Simulation summary

Task: estimate the r²SCAN result for Gd4Mg2Cu3 (Cmmm).
Answer: largest atom-resolved magnetic moment 7.20 μ_B, magnetisation μ0M 0.00 T, magnitude of the spin polarization at the Fermi level 9 % and magnetic energy difference ΔE = E_other − EFM (lowest-energy other order) -5 meV per magnetic atom

Task: estimate the r²SCAN result for RbMn2P2H (Cmcm).
Answer: largest atom-resolved magnetic moment 3.70 μ_B, magnetisation μ0M 0.00 T and magnetic energy difference ΔE = E_other − EFM (lowest-energy other order) -523.6 meV per magnetic atom

Q: What does r²SCAN+U give for TbMnO4 (I41/amd) (remark: 4f moments left out)?
A: The largest atom-resolved magnetic moment is 1.53 μ_B, the magnetisation μ0M is 0.00 T and the magnetic energy difference ΔE = E_other − EFM (lowest-energy other order) is -6 meV per magnetic atom.

Q: What does r²SCAN give for Fe(CN)2 (P-31m)?
A: The largest atom-resolved magnetic moment is 3.39 μ_B, the magnetisation μ0M is 0.00 T and the magnetic energy difference ΔE = E_other − EFM (lowest-energy other order) is -3 meV per magnetic atom.

Q: What does GGA-PBE give for FeHf(BO3)2 (R-3)?
A: The largest atom-resolved magnetic moment is 3.40 μ_B, the magnetisation μ0M is 0.00 T and the magnetic energy difference ΔE = E_other − EFM (lowest-energy other order) is -2 meV per magnetic atom.

As measured, FeOF (tetragonal, P42/mnm) has an ordered moment of 4.8 μB (for Fe, neutron diffraction).
Task: estimate the r²SCAN+U result for FeOF (Pca21).
Answer: largest atom-resolved magnetic moment 3.84 μ_B, magnetisation μ0M 0.00 T and magnetic energy difference ΔE = E_other − EFM (lowest-energy other order) -237 meV per magnetic atom

Q: What does r²SCAN give for PaSiO4 (I41/amd)?
A: The largest atom-resolved magnetic moment is 0.82 μ_B, the magnetisation μ0M is 0.00 T and the magnetic energy difference ΔE = E_other − EFM (lowest-energy other order) is -3 meV per magnetic atom.

Task: estimate the GGA-PBE result for MnV2N3 (R-3m).
Answer: largest atom-resolved magnetic moment 1.62 μ_B, magnetisation μ0M 0.39 T, magnitude of the spin polarization at the Fermi level 1 % and magnetic energy difference ΔE = E_other − EFM (lowest-energy other order) 5 meV per magnetic atom